First-principles data

With r²SCAN+rVV10, we obtain for α-PbO2-type TiO2 with 2 Al for Ti and 1 O vacancy in 8 formula units (lowest arrangement found, stress-free, space group P1) (remark: not checked against measurements; a lower form of the α-PbO2-type cell exists; the α-PbO2-type cell's phonons weren't tested) an average Al bond length of 1.839 Å, an ECoN(Al) of 4.9, an average Ti bond length of 1.927 Å and an ECoN(Ti) of 5.3.